Computed values

Crystal	System	Theory	Remark	Result
α-cristobalite SiO2(101) with 4.9 single silanols per nm²	band of the O-H stretch of OH bonded to Si (2 modes per cell) at the reacting site after the step Ga-O-H* + HfCl4 → Ga-O-HfCl3* + HCl (earlier: GaMe3 binds at O-H and loses Me as CH4, then H2O replaces the grafted group's Me with OH, releasing CH4 (twice)), 1.6 nm² cell	r²SCAN+rVV10	the product may have lower forms	mean length of the stretching bonds 0.962 Å; Cartesian force constant between the bond's two atoms (along the bond) 49.7 eV/Å²
β-Si3N4(0001) (NH2: 6.0 nm⁻², NH: 6.0 nm⁻²)	band of the symmetric N-H stretch of weakly hydrogen-bonded NH2 bonded to Hf and Si (one mode per cell) at the reacting site before the step N-Hf(NH2)(NMe2)2* + NH3 → N-Hf(NH2)2(NMe2)* + HNMe2 (earlier: Hf(NMe2)4 binds at N-H and loses NMe2 as HNMe2, then NH3 replaces the grafted group's NMe2 with NH2, releasing HNMe2), lateral cell size 1.5 nm²	rev-vdW-DF2	-	mean length of the stretching bonds 1.027 Å